Computed values

Q: What does HSE06 ΔSCF on r2SCAN geometries give for an In atom (neighbours O at 2.02, 2.06, 2.07 and 2.11 Å; nearest metal Ga at 3.13 Å; 2.48 Å from the defect) at an O vacancy (charge +2; the missing O was bonded to 1 In and 2 Ga; nearest metals In at 2.5 Å, Ga at 2.6 Å, Ga at 2.8 Å, Zn at 3.3 Å and Zn at 3.3 Å) in low-density a-InGaZnO4 model with ρ = 4.75 g·cm⁻³ (remark: not checked against measurements; a learned potential made the glass; without the cell's charged background, about 0.2 eV higher per unit of positive charge)?
A: The indium 3d core-level binding energy minus its mean value in the film without defects is 0.96 eV.